{"compound": "zirconium chloride", "space_group": "P2/c", "method": "HSE06", "calculated E_gap [eV]": 4.93}
{"compound": "AlPS4", "space_group": "P-42c", "method": "r2SCAN+rVV10", "calculated E_gap [eV]": 2.93}
{"compound": "Be3NbN3", "space_group": "P-3m1", "method": "HSE06", "calculated E_gap [eV]": 0.35}
{"compound": "Li2CuFeO4", "space_group": "P21/m", "method": "r2SCAN+U", "calculated E_gap [eV]": 0.87}
{"compound": "CaPdO2", "space_group": "C2/m", "method": "HSE06", "calculated E_gap [eV]": 2.68}
{"compound": "barium thorium oxide", "space_group": "R-3c", "method": "DD-r2SCANH with spin-orbit coupling", "calculated E_gap [eV]": 5.79}
{"compound": "Rb2SiI6", "space_group": "P63mc", "method": "HSE06", "calculated E_gap [eV]": 1.07}
{"compound": "PbSe", "space_group": "R3m", "method": "HSE06", "calculated E_gap [eV]": 0.60, "measured": "PbSe (Fm-3m): band gap = 0.28 eV (300 K)"}